DFT results

tetragonal AlMoTi2 (P4/mmm, No. 123) was studied in r2SCAN, where its quadrupole coupling size (Mo) equals 3.19 MHz, its highest NQR line (Mo) equals 0.958 MHz, its field gradient Vzz (Al) equals -1.59 ×10²¹ V/m², its field gradient's asymmetry (Al) equals 0.00, its quadrupole coupling size (Al) equals 5.65 MHz and its highest NQR line (Al) equals 1.70 MHz. Fe2Mn3Ge3O12 garnet was studied in r2SCAN+U, where its quadrupole coupling size (O) equals 5.18 MHz and its highest NQR line (O) equals 1.54 MHz. tetragonal ZnSc2YO (P4/mmm, No. 123) was studied in r2SCAN, where its quadrupole coupling size (O) equals 0.586 MHz and its highest NQR line (O) equals 0.176 MHz. tetragonal AuRh5Mg2B2 (P4/mbm, No. 127) was studied in r2SCAN, where its quadrupole coupling size (B) equals 0.601 MHz and its highest NQR line (B) equals 0.308 MHz. Within r2SCAN, tetragonal Co2LaAs2 (I4/mmm, No. 139) is found to have a quadrupole coupling size (Co) of 31.8 MHz, a highest NQR line (Co) of 6.82 MHz, a field gradient Vzz (As) of 11.8 ×10²¹ V/m², a field gradient's asymmetry (As) of 0.00, a quadrupole coupling size (As) of 88.4 MHz and a highest NQR line (As) of 44.2 MHz. TiTaNb (Fmm2) was studied in r2SCAN, where its quadrupole coupling size (Ta) equals 378 MHz, its highest NQR line (Ta) equals 79.4 MHz, its field gradient Vzz (Nb) equals 3.26 ×10²¹ V/m², its field gradient's asymmetry (Nb) equals 0.44, its quadrupole coupling size (Nb) equals 25.2 MHz and its highest NQR line (Nb) equals 4.13 MHz. orthorhombic MgB2O4 (Pbcn, No. 60) was studied in r2SCAN, where its quadrupole coupling size (B) equals 2.69 MHz and its highest NQR line (B) equals 1.39 MHz. Within r2SCAN, tetragonal ZnLaGe (I41md, No. 109) is found to have a quadrupole coupling size (Zn) of 7.82 MHz, a highest NQR line (Zn) of 2.31 MHz, a field gradient Vzz (Ge) of -5.49 ×10²¹ V/m², a field gradient's asymmetry (Ge) of 0.32, a quadrupole coupling size (Ge) of 26.0 MHz and a highest NQR line (Ge) of 4.30 MHz. CaZnAsCl (R-3m) was studied in r2SCAN+rVV10, where its quadrupole coupling size (Zn) equals 2.79 MHz, its highest NQR line (Zn) equals 0.836 MHz, its field gradient Vzz (As) equals -1.61 ×10²¹ V/m², its field gradient's asymmetry (As) equals 0.00, its quadrupole coupling size (As) equals 12.1 MHz and its highest NQR line (As) equals 6.05 MHz. tetragonal ZnIrMg4 (I4/mcm, No. 140) was studied in r2SCAN, where its quadrupole coupling size (Zn) equals 29.0 MHz and its highest NQR line (Zn) equals 8.71 MHz. CsEuZnO3 (Cmcm) was studied in r2SCAN, where its quadrupole coupling size (Zn) equals 24.5 MHz and its highest NQR line (Zn) equals 6.89 MHz. tetragonal LaCaSe2 (I41/amd, No. 141) was studied in r2SCAN+rVV10, where its quadrupole coupling size (La) equals 10.0 MHz, its highest NQR line (La) equals 2.15 MHz, its field gradient Vzz (Se) equals -2.62 ×10²¹ V/m² and its field gradient's asymmetry (Se) equals 0.76. rhombohedral CuNi2Si4 (R-3m, No. 166) was studied in r2SCAN, where its quadrupole coupling size (Cu) equals 33.4 MHz and its highest NQR line (Cu) equals 16.7 MHz. Within r2SCAN, Ba4AlNbO8 (P21/c) is found to have a quadrupole coupling size (Nb) of 26.0 MHz and a highest NQR line (Nb) of 4.19 MHz. Within r2SCAN+rVV10, monoclinic SnAg2SrSe2S2 (C2, No. 5) is found to have a quadrupole coupling size (S) of 18.7 MHz and a highest NQR line (S) of 10.1 MHz. Within r2SCAN, Na3In3HfS8 (R-3m) is found to have a quadrupole coupling size (In) of 37.0 MHz, a highest NQR line (In) of 6.17 MHz, a field gradient Vzz (Hf) of 2.18 ×10²¹ V/m², a field gradient's asymmetry (Hf) of 0.00, a quadrupole coupling size (Hf) of 177 MHz and a highest NQR line (Hf) of 38.0 MHz. orthorhombic Al2Mg5Ba (Immm, No. 71) was studied in r2SCAN, where its quadrupole coupling size (Al) equals 0.287 MHz and its highest NQR line (Al) equals 0.082 MHz. Within r2SCAN+U, orthorhombic FeLa3SrLiO8 (Amm2, No. 38) is found to have a quadrupole coupling size (Sr) of 25.3 MHz, a highest NQR line (Sr) of 4.21 MHz, a field gradient Vzz (Fe) of 5.99 ×10²¹ V/m² and a field gradient's asymmetry (Fe) of 0.10. Within r2SCAN, orthorhombic Pd3NaH2 (Cmmm, No. 65) is found to have a quadrupole coupling size (H) of 0.012 MHz and a highest NQR line (H) of 0.010 MHz. Within r2SCAN, orthorhombic NpNiSrS3 (Cmcm, No. 63) is found to have a quadrupole coupling size (Ni) of 9.31 MHz and a highest NQR line (Ni) of 4.66 MHz. Within r2SCAN, hexagonal CuNi3FeLa (P-6m2, No. 187) is found to have a quadrupole coupling size (Cu) of 24.1 MHz and a highest NQR line (Cu) of 12.1 MHz. tetragonal Pd4MgCa2Si3 (P-4m2, No. 115) was studied in r2SCAN, where its quadrupole coupling size (Mg) equals 3.37 MHz and its highest NQR line (Mg) equals 1.01 MHz. Magnus' green salt (PtN2H6Cl2) was studied in r2SCAN+rVV10, where its quadrupole coupling size (Cl) equals 39.2 MHz and its highest NQR line (Cl) equals 19.6 MHz. Within r2SCAN, hexagonal GaCo3Ge2 (P6/mmm, No. 191) is found to have a quadrupole coupling size (Ga) of 95.5 MHz, a highest NQR line (Ga) of 47.7 MHz, a field gradient Vzz (Ge) of -15.5 ×10²¹ V/m², a field gradient's asymmetry (Ge) of 0.02, a quadrupole coupling size (Ge) of 73.3 MHz and a highest NQR line (Ge) of 12.2 MHz.